| Compound | Symmetry | experimental value | Functional | Result |
|---|---|---|---|---|
| Cs$_{8}$K$_{8}$AgPb$_{15}$Cl$_{48}$ | P1 | - | r²SCAN+rVV10 | net moment 0.00 μB per atom |
| tin disulfide (SnS$_{2}$) | I4/mcm | SnS2 (P-3m1): formation enthalpy -40 kcal/mol (298 K) | r²SCAN+rVV10 | energy of formation -0.23 eV per atom |